Simulation summary

Calculations on diffusion of gallium in bulk copper with DFT (PBEsol) (remark: the same calculation in r2SCAN missed its lab check) yield an energy of the substitutional Ga above the most stable state of Ga there of 0.00 eV and an energy of the pair of substitutional Ga and a vacancy on Cu sites above the most stable state of Ga there of 1.13 eV.
With DFT (PBEsol), we obtain for transgranular (lattice) diffusion of Ga in fcc Ir (remark: the same calculation in r2SCAN missed its lab check) an energy of the substitutional Ga above the most stable state of Ga there of 0.00 eV and an energy of the pair of substitutional Ga and a vacancy on Ir sites above the most stable state of Ga there of 1.75 eV.